Simulation summary

r2SCAN+rVV10 predicts that a surface O atom (bonded to 3 Ru, and to Al of the adsorbate; 0.2 Å above the adsorbate-free surface's top heavy atom) beside reacted AlHMe2 (split into CH4Al (on O and Ru) and CH3 (on Ru)) on Ru(0001), with a quarter layer of O in hcp hollows (2×2) (coverage 0.99 per nm²) (remark: other products may be lower) has a shortest O–Ru bond length of 2.11 Å, a maximum bond distance r_max(O–Ru) of 2.13 Å and a r(O_surf–Al_ads) of 1.84 Å.